{"compound": "KTh2O2Te2Cl", "space_group": "#129", "method": "r²SCAN", "electronic contribution to the dielectric constant from r2SCAN": 6.27}
{"compound": "Li2VF6", "space_group": "P42/mnm", "method": "r2SCAN+rVV10", "shear elastic modulus [GPa]": 35, "E [GPa]": 89}